Computed values

When AuSiNS [C2/c, no. 15] is calculated with r²SCAN+rVV10, the formation energy is -0.7 eV/atom.
We ran r²SCAN on Sr3Y2Sb4 [C2/c, no. 15] (no spin) and found that its formation energy is -1.3 eV/atom.
We ran r²SCAN on Mo2FeCoIrPt3 [P4mm, no. 99] and found that its formation energy is -0.3 eV/atom.
We ran r²SCAN on VMn2 [P-3m1, no. 164] and found that its formation energy is -0.1 eV/atom.
When Mn2TiO5 [Cc, no. 9] is calculated with r²SCAN+U, the formation energy is -2.5 eV/atom.
We ran r²SCAN on CuIn2WO4 [P2/m] and found that its formation energy is -1.5 eV/atom.
When SnF3 [P21/m, no. 11] is calculated with r²SCAN+rVV10, the formation energy is -2.6 eV/atom.
When SrPd3Si5 [Pmmn, no. 59] is calculated with r²SCAN, the formation energy is -0.4 eV/atom.
We ran r²SCAN on MgIn2Ga [Amm2, no. 38] and found that its formation energy is -0.1 eV/atom.
We ran r²SCAN on Sc2Ta3Ir5 [Pmma, no. 51] and found that its formation energy is -0.8 eV/atom.
We ran r²SCAN on LiGdHfO4 [P4122] and found that its formation energy is -3.3 eV/atom.
We ran r²SCAN+U on Ni2MnF6 [P42/mnm, no. 136] and found that its formation energy is -2.5 eV/atom.
We ran r²SCAN+D4 on GeSb4Se4 [P-3m1, no. 164] and found that its formation energy is -0.2 eV/atom.
When TiVO4(NO3) [Pcca, no. 54] is calculated with r²SCAN+rVV10, the formation energy is -2.0 eV/atom.
When BaTiP2 [R-3m, no. 166] is calculated with r²SCAN, the formation energy is -1.1 eV/atom.
We ran r²SCAN+rVV10 on NiCu4P2 [P63cm] and found that its formation energy is -0.1 eV/atom.
When SnTeO4 [P21/c, no. 14] is calculated with r²SCAN+rVV10, the formation energy is -1.5 eV/atom.
When BiCuO3 [R3c, no. 161] is calculated with r²SCAN+U, the formation energy is -0.9 eV/atom.
We ran r²SCAN+rVV10 on SbAsSe3 [P31, no. 144] and found that its formation energy is -0.2 eV/atom.
We ran r²SCAN+rVV10 on ZnSbCl7 [C2/c, no. 15] and found that its formation energy is -1.1 eV/atom.
We ran r²SCAN+rVV10 on La2ZnRhSe6 [P1] (no spin) and found that its formation energy is -1.4 eV/atom.
When CaFe15As32 [C2/m, no. 12] is calculated with r²SCAN, the formation energy is -0.1 eV/atom.
We ran r²SCAN on Ag2InGe [P21/m, no. 11] and found that its formation energy is 0.0 eV/atom.
We ran r²SCAN on La5PtGa3P [Imm2] and found that its formation energy is -1.0 eV/atom.
We ran r²SCAN+rVV10 on Hf3MoAs6 [P21/m, no. 11] and found that its formation energy is -0.7 eV/atom.
When BiScIrO6 [P21/c, no. 14] is calculated with r²SCAN+rVV10, the formation energy is -1.8 eV/atom.
When RbN [Immm] is calculated with r²SCAN+rVV10, the formation energy is -0.1 eV/atom.
When ZrW2O7 [P21/c, no. 14] is calculated with r²SCAN+rVV10, the formation energy is -2.7 eV/atom.
We ran r²SCAN on Cs3SiSe3 [C2/m] and found that its formation energy is -1.3 eV/atom.
When Mn3Fe3Si2P [P-62m, no. 189] is calculated with r²SCAN, the formation energy is -0.4 eV/atom.
When Sc4MnRuIn2 [P4/mmm, no. 123] is calculated with r²SCAN, the formation energy is -0.4 eV/atom.
We ran r²SCAN on Li2Mn2CoRhSb2 [P-4m2, no. 115] and found that its formation energy is -0.4 eV/atom.